| Compound | Symmetry | Case | Method | d_max from Pd to its first coordination shell [Å] | Average strain perpendicular to the loading direction [%] |
|---|---|---|---|---|---|
| PdNiSi2 | Pmn2_1, no. 31 | +0.5% uniaxial strain along [001] | GGA-PBEsol | 2.802 | -0.181 |